The (001) facet of kappa-Al2O3 (outermost layer Al, subsurface O and, on the other side, outermost layer Al, subsurface 3 O) was studied in DFT-r2SCAN, where its surface energy averaged over both terminations equals 2.33 J/m² and its mean tensile surface stress τ (in-plane average) equals -4.2 N/m. In experiments on Al2O3 (phase not stated), the mean surface energy is 0.905 J/m² (polycrystal).

Within r2SCAN+rVV10, the (0001) facet of BiSbTe3 (R3m, No. 160) (outermost layer Te, subsurface Sb and, on the other side, outermost layer Te, subsurface Bi) is found to have a surface energy averaged over both terminations of 0.16 J/m², an E_cleav of 20.3 meV Å⁻² and a mean tensile surface stress τ (in-plane average) of 0.2 N/m.